Calculated properties

baddeleyite-type TaNO, (010) surface plane, slab thickness = 5.1 Å by DFT (PBE) => ionization potential (IP) 3.3 eV
Ga3AlP2As2 in Cm, (010) surface, 9.9 Å film by DFT (PBE) => ionization potential (IP) 5.2 eV